Calculated properties

Task: estimate the PET-OMat-S+D3(BJ) (machine-learned potential) result for CsK2Sb (Fm-3m) (at 1.5 GPa).
Answer: volume 36 Å³/atom